DFT results

formula; symmetry; system; theory; result
fergusonite lutetium orthoniobate; C2/c, No. 15; -; HISS; "calculated largest energy gap near the Fermi level 6.069 eV; calculated HOMO-LUMO energy gap ΔEHL 6.069 eV"
Hf₃Sb; P1, No. 1; tin on the antimony site, 1 in 8; GGA-PBEsol; DOS near EF (about ±0.4 eV) 0.726 states/eV per atom